Computed values

Calculations on the solute element Mn at the (111)-oriented free surface of rhodium metal (Rh) (Fm-3m, cubic) (unreconstructed, with the B step (close-packed, with a triangular microfacet), on the vicinal (332) surface with terraces 12.3 Å wide, one Mn per 8.0 Å of step, with Mn as an adatom on the terrace, in an fcc hollow) with GGA-PBEsol (remark: not checked against measurements; on a coarse k-mesh) yield an energy relative to the most stable adatom site on the terrace of 0.06 eV.